First-principles data

- SnGa6 (space group P4/nbm), (100) surface, 8.6 Å thick film: r²SCAN work function Φ 4.14 eV